{"formula": "4H-silicon carbide", "sg": "P6_3mc, #186", "case": "B substituting for Si neighboring Mg substituting for Si, 4H, charge state +1, S = 1, kk configuration on the Si sublattice, approx. C1 symmetry", "xc": "PBEsol on HSE06 geometries", "remark": "such values missed their lab check; not corrected for spin contamination; values under 150 MHz may be the supercell's", "zero-field splitting D (spin-spin part only) [MHz]": 1152, "size of the zero-field splitting E (spin-spin part only) [MHz]": 109}